Crystal & Symmetry & Case & Method & Remark & Surface energy [J m-2] \\
\hline
AgAuK2O4(010) surface & Amm2 & film thickness 4.3 Å & r2SCAN+D3(BJ)-ATM & doubtful: it includes the strain energy of another functional's geometry & 0.27 \\
CoKRb2H6(110) surface & Fm-3m & film thickness 11.7 Å & LDA & doubtful: it includes the strain energy of another functional's geometry & 0.50 \\
Cu2La2O5(010) surface & Pbam & film thickness 15.6 Å & r2SCAN & - & 0.71 \\
SnPt5(100) surface & C2/m & film thickness 12.5 Å & HSE06 & doubtful: it includes the strain energy of another functional's geometry & 1.80 \\
In3GaP2Sb2 & R3m & (11-20) surface, 8.6 Å film & HSE06 & doubtful: it includes the strain energy of another functional's geometry & 0.48 \\
FeCuCa2O3Se(100) surface & P4/nmm & film thickness 5.7 Å & HSE06 & doubtful: it includes the strain energy of another functional's geometry & 0.86 \\
MoNbTi(11-20) surface & P3m1 & film thickness 11.2 Å & optB88-vdW & doubtful: it includes the strain energy of another functional's geometry & 2.41 \\
WAlLaO6(11-20) surface & P312 & film thickness 10.1 Å & PET-OMat-S (machine-learned potential) & - & 1.08 \\
FeMn2B2(101) surface & P4/mbm & film thickness 5.1 Å & HSE06 & doubtful: it includes the strain energy of another functional's geometry & 2.75 \\
MgSr2Sb2(100) surface & Cmc21 & film thickness 9.5 Å & r2SCAN & - & 0.80 \\
Ag2Al & Cm & (010) surface, 8.7 Å film & HISS & doubtful: it includes the strain energy of another functional's geometry & 1.00 \\
FeIr2Rh & I4/mmm & (100) surface, 7.6 Å film & PBEsol & - & 3.11 \\
Ni2Co(001) surface & Immm & film thickness 7.3 Å & r2SCAN & doubtful: it includes the strain energy of another functional's geometry & 2.52 \\
IrMnTi4(110) surface & P4/mmm & film thickness 8.5 Å & r2SCAN & doubtful & 1.91 \\
CuMoTiHf(110) surface & P4mm & film thickness 4.6 Å & r2SCAN+SOC & - & 2.04 \\
SnGa2Te(110) surface & I-42d & film thickness 8.7 Å & r2SCAN+SOC & doubtful: it includes the strain energy of another functional's geometry & 0.50 \\
Mn2CoSn & F-43m & (110) surface, 8.4 Å film & LDA & doubtful: it includes the strain energy of another functional's geometry & 2.48 \\
silver aluminum disulfide (AgAlS2) & Pna21 & (100) surface, film thickness 6.6 Å & PBEsol & - & 0.28 \\
Hf2MnIr & P4/mmm & (110) surface, 9.0 Å film & HSE06 & doubtful: it includes the strain energy of another functional's geometry & 1.53 \\
MoW2Nb(010) surface & Immm & film thickness 6.7 Å & MACE-MPA-0 (machine-learned potential) & - & 2.94 \\
tricalcium dinitride (Ca3N2) & C2/m & (100) surface, film thickness 19.4 Å & HSE06 & - & 0.88 \\
Pd3Mg2Sb(11-20) surface & P-3m1 & film thickness 6.8 Å & r2SCAN & - & 0.92 \\
YFeB & P4/nmm & (100) surface, 8.8 Å film & SevenNet-l3i5 (machine-learned potential) & - & 1.50 \\
Ag4La5(010) surface & C2/m & film thickness 8.0 Å & HSE03 & doubtful: it includes the strain energy of another functional's geometry & 0.74 \\
Pb4SnS2Se3 & Cm & (010) surface, 4.2 Å film & PBEsol & - & 0.25 \\
BiSrF5(110) surface & C2/c & film thickness 8.4 Å & vdW-DF3-opt2 & doubtful: it includes the strain energy of another functional's geometry & 0.50 \\
ZrAuIn & P63mc & (11-20) surface, 4.6 Å film & HSE06 & doubtful: it includes the strain energy of another functional's geometry & 1.32 \\
trirutile zinc tantalate(001) surface & - & film thickness 18.3 Å & r2SCAN & - & 2.13 \\
SnCsFBr2(010) surface & P21/m & film thickness 6.6 Å & PBEsol & - & 0.20 \\
GaCuPt4(110) surface & C2/m & film thickness 10.8 Å & r2SCAN & - & 1.79 \\
NiNbTi(010) surface & Ima2 & film thickness 12.1 Å & HSE06 & doubtful: it includes the strain energy of another functional's geometry & 2.38 \\
Sn5In2(010) surface & Immm & film thickness 11.2 Å & PBEsol & - & 0.42 \\